Task: estimate the r2SCAN meta-GGA result for BAs (F-43m) with Be on 1.56% of the B sites (5.7×10²⁰ cm⁻³) (periodic array of neutral dopants, at the undoped r2SCAN lattice) (remark: not checked against measurements).
Answer: change from spin-orbit coupling in the Fermi level's depth in the band (undoped host with as many holes in rigid bands) 0.062 eV

Task: estimate the r2SCAN meta-GGA result for heavily doped Ge (Fd-3m) with V substituting for 1.56% of the host atoms (6.8×10²⁰ cm⁻³) (periodic array of neutral dopants, at the undoped r2SCAN lattice, conduction band edge taken at L) (remark: not checked against measurements).
Answer: change from spin-orbit coupling in the Fermi level's depth in the band (undoped host with as many holes in rigid bands) 0.091 eV

Q: What does r2SCAN meta-GGA give for Al_Zn-doped MgZnO2 (Pmc2_1, 3.12% of Zn sites, 6.6×10^20 cm^-3) (atomically ordered alloy, neutral dopants on a regular lattice, r2SCAN cell of the dopant-free crystal) (remark: not checked against measurements)?
A: The change from spin-orbit coupling in the Fermi level's depth in the band (undoped host with as many electrons in rigid bands) is 0.000 eV.

Q: What does r2SCAN meta-GGA give for wurtzite CdS (P63mc) with In on 1.39% of the Cd sites (2.8×10²⁰ cm⁻³) (periodic array of neutral dopants, at the undoped r2SCAN+rVV10 lattice) (remark: not checked against measurements)?
A: The change from spin-orbit coupling in the Fermi level's depth in the band (undoped host with as many electrons in rigid bands) is -0.001 eV.